Calculated properties

3R-MoSe2, S at the Se position (site 2 of 2), substitution level 1/24
functional: rev-vdW-DF2
substitution energy: -0.52 eV

In3GaSe3Te, sheet
functional: HSE06
remark: doubtful
ionization potential: 6.07 eV

SnPbSe2, 2D slab
functional: PBE
ionization potential: 4.11 eV

PbHg2SeTe2 (space group Cm)
functional: PBEsol
hole mass (harmonic mean over directions): 0.516 m_e

A-type Y2O3 (space group P-3m1)
functional: HSE06@PBE
calculated smallest direct gap: 6.069 eV
experiment: Y2O3 (Ia-3): band gap = 5.6 eV (approximate)

NaAlI4 (space group Pnma), neutral I vacancy (site 1 of 3), 24-atom simulation cell, with respect to the elemental phases
functional: BLYP+D3(BJ)
remark: doubtful: it includes the strain energy of another functional's geometry
formation energy: 3.40 eV

Ni4SiGeO8 (space group F-43m)
functional: PET-OMat-S (machine-learned potential)
transverse speed of sound in a polycrystal: 4.015 km/s
elastic Debye temperature: 620.8 K

Ga6Te3Se2S, 2D slab
functional: PBE+D3(BJ)
remark: doubtful
electron affinity: 4.42 eV

Sr2ZrTiO6 (space group Fm-3m)
functional: r2SCAN
formation energy: -3.50 eV per atom

CoNiSi2 (space group Pmn2_1), (010) surface plane, 10.4 Å thin film
functional: PBE
surface energy: 2.55 J/m²

NaBaBi (space group P-62m), (10-10) surface plane, 22.3 Å thin film
functional: PBEsol
surface energy: 0.56 J/m²

MgGeN2 (space group P3m1), (11-20) surface plane, 9.6 Å thin film
functional: PBE
ionization potential: 4.82 eV

HfN (space group P63/mmc), (10-10) surface, 5.4 Å film
functional: PBEsol
mean distance to the nearest neighbour: 2.159 Å
distance between the film's outermost nuclei: 3.986 Å
shortest distance between two atoms: 2.140 Å

TiPdSi (space group F-43m)
functional: PBEsol
volume: 16.4 Å³ per atom

trigonal Se (space group P3221), neutral F interstitial, 27-atom cell, from the pure elements
functional: PBE+rVV10L
remark: doubtful: it includes the strain energy of another functional's geometry
formation energy: -0.42 eV

cubic Laves phase CaAl2, neutral Al vacancy, supercell size: 24 atoms
functional: r2SCAN
mean outward shift of the defect site's first shell of neighbours: 0.042 Å
largest shift of a host atom: 0.068 Å

Ga2AlPAs2 (space group P3m1)
functional: PBE0
calculated widest gap near the Fermi level: 2.649 eV
calculated gap between filled and empty levels: 2.649 eV

HfZrW4 (space group F-43m), Ti at the Hf position, substitution level 1/4
functional: PBEsol
density of states within about 0.4 eV of the Fermi level: 0.493 states/eV per atom

Pb3Si5 (space group R3m)
functional: PBE
density of states within about 0.2 eV of the Fermi level: 0.102 states/eV per atom

CaMgScGe2 (space group Cmmm)
functional: PET-OMat-S (machine-learned potential)
volume: 21.7 Å³ per atom

TaVO5 (space group P2/m)
functional: revPBE
formation energy: -2.38 eV per atom

Pb3Sn2S5 (space group C2/m), (010) surface plane, 11.7 Å thin film
functional: optB86b-vdW
calculated band gap: 1.20 eV

GaAl3B2AsP5 (space group Cm)
functional: PBE+D3(BJ)+SOC
remark: doubtful: it includes the strain energy of another functional's geometry
energy of mixing from GaAl3B2P6 and GaAl3B2As6 in the Cm structure: -6.317 meV/atom

Ta2NbCN2 (space group Amm2)
functional: PBE
lowest optical phonon at the zone centre (negative if imaginary): 163.2 cm⁻¹